Computed values

DD-RSH-CAM predicts that lanthanum aluminum oxide (La3AlO6) in Cmc2_1 has a theoretical widest band gap in the vicinity of the Fermi level of 7.239 eV and a theoretical E_gap (HOMO-LUMO) of 7.239 eV.

DFT (PBEsol) predicts that Nb2Pd intermetallic in I4/mcm has a ΔHf of -0.09 eV/atom.

DFT (PBEsol) gives V3C2 in R-3c a volume of 10.0 A^3/atom.

PBEsol+DMFT predicts that the point defect Ti_{Co} in Mn2CoGa intermetallic in F-43m (25% Ti doping) has a largest paramagnetic-state d-shell local moment at long times of 3.110 μB and a largest instantaneous d-shell magnetic moment of 3.379 μB.

PET-MAD-S 1.6 (machine-learned potential) predicts that LaPdSn intermetallic in Pnma has a bulk elastic modulus of 66 GPa.

PET-MAD-S 1.6 (machine-learned potential) predicts that As1 In5 P4 in R-3m has a bulk elastic modulus of 74 GPa.

hybrid DFT (HSE06) predicts that magnesium tantalum niobium oxide (Mg4TaNbO9) in P3c1 has an energy relative to the composition-weighted average of Mg4Ta2O9 and Mg4Nb2O9 in their P-3c1 forms of -0.404 meV atom⁻¹.

hybrid DFT (HSE06) predicts that yttrium platinum aluminum silicide (Y2Pt3AlSi4) in P-4m2 has a density of states N(E) averaged over approximately EF ± 0.4 eV of 0.240 states/eV per atom.

rev-vdW-DF2 predicts that a (1 1 0)-oriented surface of barium calcium selenide (BaCa3Se4) in P4/mmm (thickness t = 9.2 Å) (remark: doubtful: it includes the strain energy of another functional's geometry) has an E_surf of 0.43 J/m2.

DFT (r2SCAN) predicts that the point defect Cd_{Au} in LaPdAuIn intermetallic in R3m (1/8 substitution) has a density of states N(E) averaged over approximately EF ± 0.4 eV of 0.523 states/eV per atom.

DFT (r2SCAN) predicts that platinum zinc lead antimonide (Pt6Zn2PbSb3) in Pm has a density of states N(E) averaged over approximately EF ± 0.4 eV of 0.355 states/eV per atom, a Voigt–Reuss–Hill shear modulus of 38.10 GPa, an E_VRH of 103.7 GPa, an energy relative to the composition-weighted average of Pt3ZnSb2 and Pt3ZnPb2 in their Cmcm forms of -0.692 meV atom⁻¹, a νH of 0.361 and a longitudinal wave velocity of the polycrystalline aggregate of 3.630 km/s.

BEEF-vdW predicts that a (1 0 1)-oriented surface of Pt5PdZn4 intermetallic in P4/mmm (thickness t = 11.1 Å) (remark: doubtful: it includes the strain energy of another functional's geometry) has an E_surf of 1.63 J/m2.

hybrid DFT (HSE06) predicts that the point defect Sr_{Ca} in calcium magnesium palladium antimonide (Ca2MgPd4Sb3) in P-4m2 (1/8 substitution) (remark: doubtful: it includes the strain energy of another functional's geometry) has a substitution energy of -0.22 eV.

hybrid DFT (HSE06) gives a neutral Sb-on-P antisite in B4PAsSb2 in I-42m (40-atom cell, from the pure elements) a formation enthalpy of 1.41 eV.

r2SCAN+rVV10 predicts that the neutral point defect O_{i} in CaMgIn intermetallic in I4/mmm (30 atoms/cell) has a density of states N(E) averaged over approximately EF ± 0.4 eV of 0.592 states/eV per atom.

DFT (r2SCAN) gives the point defect Sc_{Fe} in iron boride (FeB) in Cmcm (1/12 substitution) a substitution energy of 0.59 eV.